Calculated properties

| compound | system | method | remark | result |
|---|---|---|---|---|
| CO adsorbed on the Si-terminated (011) surface of MnP-type RhSi (axes b < a < c) with 2.5 Cl per nm² adsorbed beforehand | surface cell area 1.58 nm² | rev-vdW-DF2 | this method missed its lab check on clean surfaces | adsorption energy (negative values indicate binding) -1.37 eV; coverage-induced change in adsorption energy from the clean surface (positive if weaker) -0.09 eV |
| SiHCl3 on Si-terminated Mo3Si(110) with 3.7 preadsorbed PF3 per nm² | surface cell area 1.35 nm² | optB88-vdW//rev-vdW-DF2 | the same calculation in rev-vdW-DF2 missed its lab check on clean surfaces | adsorption energy (negative values indicate binding) -0.73 eV |
| Si-terminated tetragonal MoSi2(112) with 6.5 I per nm² preadsorbed plus a further adsorbed I atom | surface cell area 1.24 nm² | rev-vdW-DF2 | this method missed its lab check on clean surfaces; the surface itself rearranges; the layer rearranges into a higher form than its reference, and a lower one may exist; the layer has a lower arrangement that the search missed | adsorption energy (negative values indicate binding) -1.85 eV; coverage-induced change in adsorption energy from the clean surface (positive if weaker) 0.86 eV |
| CH3OH adsorbed on Ru(0001) precovered with 2,3-dimethylbutadiene at 1.3 molecules per nm² | 1.59 nm² cell, dmbd: 2,3-dimethylbutadiene | rev-vdW-DF2 | this method missed its lab check on clean surfaces | adsorption energy (negative values indicate binding) -0.63 eV |
| SiH3N(CH3)2 on silicon-terminated tetragonal WSi2(112) with a pre-existing N(CH3)2 coverage of 4.0 per nm² | surface cell area 1.24 nm² | rev-vdW-DF2 | this method missed its lab check on clean surfaces | adsorption energy (negative values indicate binding) -0.38 eV |
| C6H6-precovered Mo(110) (1.7 C6H6 per nm²) with adsorbed CH3OH | surface cell area 1.75 nm² | optB88-vdW//rev-vdW-DF2 | the same calculation in rev-vdW-DF2 missed its lab check on clean surfaces | adsorption energy (negative values indicate binding) -0.79 eV |
| adsorbed Al(N(CH3)2)F2 on the Al-terminated (10-11) facet of Ni2Al3 | - | optB88-vdW//rev-vdW-DF2 | the same calculation in rev-vdW-DF2 missed its lab check | adsorption energy (negative values indicate binding) -3.01 eV; E_form (ref. Al(s), CH4(g), NH3(g), HF(g), H2(g)) -4.34 eV |
| CH3C(CH2)NH2 on η2-CuAl(001) with mixed Al/Cu termination (cell axes ordered b < c < a) | - | RPBE//rev-vdW-DF2 | the same calculation in rev-vdW-DF2 missed its lab check | adsorption energy (negative values indicate binding) -1.01 eV; formation energy w.r.t. CH4(g) + NH3(g) + H2(g) 2.64 eV |
| NH2 on hexagonal La2O3(0001) after fluorination, bearing 15.0 F per square nanometre | associative (non-dissociative) adsorption at 0.83 nm⁻² | RPBE-D3//r2SCAN+rVV10 | not checked against measurements; one of several forms of this termination; the surface is metastable, as it has a lower form | E_ads (negative for stable adsorption) -0.59 eV |
| cyclo[CH2CH2CH2CH2CH2](ads) on HfSi(210) (Si-terminated, axis convention b < c < a) | - | RPBE//rev-vdW-DF2 | the same calculation in rev-vdW-DF2 missed its lab check | adsorption energy (negative values indicate binding) 0.07 eV; E_f (vs. CH4(g), H2(g)) 4.18 eV |
| Hf(CH3O)(MeCp)2(CH3) adsorbed on Hf/N-terminated HfN(100) | - | r2SCAN+rVV10//rev-vdW-DF2 | the same calculation in rev-vdW-DF2 missed its lab check | adsorption energy (negative values indicate binding) -2.85 eV; formation energy taking Hf(s), CH4(g), H2O(g) and H2(g) as the reference states 9.94 eV |
| AlEt3 adsorbed on amorphous HfO2 with 6.7 F per nm² | coverage 0.84 per nm², intact | r2SCAN+rVV10 | not checked against measurements; one small patch, and a learned potential made the glass; counts from the monomer, though the vapour can be largely dimers; the surface is metastable, as it has a lower form | E_ads (negative for stable adsorption) -1.97 eV |
| Al(CH3)2Cl adsorbed on the mixed aluminum/scandium-terminated (111) face of Al3Sc already covered with 8.6 chlorine atoms per square nanometer | surface cell area 1.16 nm² | rev-vdW-DF2 | this method missed its lab check on clean surfaces; an adsorbed state may be short-lived | adsorption energy (negative values indicate binding) -0.38 eV |
| adsorbed CH3 on Ir(111) bearing 1.9 preadsorbed 1,1,1,5,5,5-hexafluoroacetylacetonate (hfac) groups per nm² | 1.61 nm² cell, hfac: hexafluoroacetylacetonate | r2SCAN+rVV10//rev-vdW-DF2 | the same calculation in rev-vdW-DF2 missed its lab check on clean surfaces | adsorption energy (negative values indicate binding) -2.05 eV |
| SiMe3Cl adsorbed on bare Ge(111), with adatoms and rest atoms (2×2) | associative (non-dissociative) adsorption at 0.60 nm⁻² | rev-vdW-DF2//r2SCAN+rVV10 | the same calculation in r2SCAN+rVV10 missed its lab check | E_ads (negative for stable adsorption) -0.42 eV |
| CoCp(CO)2 adsorbed on fluorinated monoclinic ZrO2(-111), with 18.0 F per nm² | associative (non-dissociative) adsorption at 0.75 nm⁻² | r2SCAN+rVV10 | not checked against measurements; the surface is metastable, as it has a lower form; a bond of the surface opens | E_ads (negative for stable adsorption) -0.90 eV |
| W(CO)6 on clean AlN(10-10) | associative (non-dissociative) adsorption at 1.08 nm⁻² | rev-vdW-DF2//r2SCAN+rVV10 | not checked against measurements; at best metastable, as a reacted form is lower in r2SCAN+rVV10; a bond of the surface opens | E_ads (negative for stable adsorption) -3.51 eV |
| H2 adsorbate on the (110) face of fluorinated rutile SnO2, 4.7 terminal F/nm² and 4.7 bridging F/nm² | associative (non-dissociative) adsorption at 0.78 nm⁻² | RPBE-D3//r2SCAN+rVV10 | not checked against measurements; depends on the slab's thickness | E_ads (negative for stable adsorption) -0.08 eV |
| aniline adsorbed on 4H-SiC(000-1), with one H on each top C atom | associative (non-dissociative) adsorption at 1.02 nm⁻² | r2SCAN+rVV10 | not checked against measurements | E_ads (negative for stable adsorption) -0.51 eV |
| Al(CH3CH(CH2)CH3)2I adsorbed on Al/Cu-terminated θ-CuAl2(101) | - | RPBE//rev-vdW-DF2 | the same calculation in rev-vdW-DF2 missed its lab check; some starts fell apart, so it may be short-lived | adsorption energy (negative values indicate binding) -0.20 eV; formation energy taking Al(s), CH4(g), HI(g) and H2(g) as the reference states 5.14 eV |
| Si2Cl6 adsorbed on fluorinated bixbyite Y2O3(111), with 3.1 bridging F per nm² | coverage 0.52 per nm², intact | r2SCAN+rVV10 | not checked against measurements; at best metastable, as a reacted form is lower in r2SCAN+rVV10 | E_ads (negative for stable adsorption) -2.39 eV |
| MeOH adsorbed on GaN(0001), with three F for every four top Ga atoms | coverage 0.95 per nm², intact | HSE06-D3//r2SCAN+rVV10 | not checked against measurements; the slab has an unscreened polarization field; a bond of the surface opens | E_ads (negative for stable adsorption) -2.00 eV |
| acetic acid adsorbed on bare α-Al2O3(1-102) | coverage 0.82 per nm², intact | RPBE-D3//r2SCAN+rVV10 | at best metastable, as a reacted form is lower in r2SCAN+rVV10 | E_ads (negative for stable adsorption) -1.51 eV |
| SiH2(NEt2)2 adsorbed on fluorinated bixbyite In2O3(111), with 3.4 bridging F per nm² | associative (non-dissociative) adsorption at 0.56 nm⁻² | ωB97M-V//r2SCAN+rVV10 | not checked against measurements; at best metastable, as a reacted form is lower in r2SCAN+rVV10; a bond of the surface opens | E_ads (negative for stable adsorption) -1.93 eV |
| Co(iPr-dad)2 adsorbed on Si-terminated CoSi2(111) precovered with 4.0 CH3 per nm² | 1.49 nm² cell, iPr-dad: 1,4-diisopropyl-1,4-diazabutadiene | rev-vdW-DF2 | this method missed its lab check on clean surfaces | adsorption energy (negative values indicate binding) -1.02 eV; coverage-induced change in adsorption energy from the clean surface (positive if weaker) 0.48 eV |
| TiBr4 on H-covered, Si-terminated TiSi2(111) (C54 phase, H coverage 17.6 nm⁻²) | surface cell area 1.36 nm² | rev-vdW-DF2 | this method missed its lab check on clean surfaces; the surface itself rearranges; an adsorbed state may be short-lived; the layer has a lower arrangement that the search missed; the search may have missed a lower arrangement of the layer; may include a further rebuilding of the surface | adsorption energy (negative values indicate binding) -0.49 eV |
| Si2H6 on hydroxylated w-ZnO(0001) with 5.6 bridge-bonded OH per nm² | associative (non-dissociative) adsorption at 0.92 nm⁻² | ωB97M-V//r2SCAN+rVV10 | not checked against measurements; the slab has an unscreened polarization field; at best metastable, as a reacted form is lower in r2SCAN+rVV10; a bond of the surface opens | E_ads (negative for stable adsorption) -0.72 eV |
| Ti(N(CH3)2)2Cl2 adsorbed on Al-terminated Al3Ti(110) precovered with 2.9 CH3CH(CH2)CH3 per nm² | surface cell area 1.4 nm² | optB88-vdW//rev-vdW-DF2 | the same calculation in rev-vdW-DF2 missed its lab check on clean surfaces; the layer rearranges into a higher form than its reference, and a lower one may exist; the search may have missed a lower arrangement of the layer | adsorption energy (negative values indicate binding) -1.26 eV; coverage-induced change in adsorption energy from the clean surface (positive if weaker) 0.97 eV |
| Ni(CO)4 adsorbed on Ni-terminated δ-Ni2Si(100) (axes b < a < c) precovered with 5.7 CH3 per nm² | surface cell area 1.05 nm² | optB88-vdW//rev-vdW-DF2 | the same calculation in rev-vdW-DF2 missed its lab check on clean surfaces; the layer rearranges into a higher form than its reference, and a lower one may exist; it may split as it lands | adsorption energy (negative values indicate binding) -1.55 eV |
| Pt(CH3)2(CO)2 adsorbed on Si-terminated PtSi(011) (axes b < a < c) precovered with 17.7 Pt per nm² | 1.58 nm² cell | r2SCAN+rVV10//rev-vdW-DF2 | the same calculation in rev-vdW-DF2 missed its lab check on clean surfaces; an adsorbed state may be short-lived; it may split as it lands | adsorption energy (negative values indicate binding) -2.76 eV |
| chd adsorbed on Al/Ru-terminated RuAl(110) | chd: 1,3-cyclohexadiene | RPBE//rev-vdW-DF2 | the same calculation in rev-vdW-DF2 missed its lab check | adsorption energy (negative values indicate binding) -0.72 eV; E_f (vs. CH4(g), H2(g)) 6.54 eV |
| Al(CH3)3 adsorbed on a (111) rhodium surface already carrying 1.3 acetylacetonate groups per square nanometer | 1.57 nm² cell, acac: acetylacetonate | optB88-vdW//rev-vdW-DF2 | the same calculation in rev-vdW-DF2 missed its lab check on clean surfaces | adsorption energy (negative values indicate binding) -2.14 eV |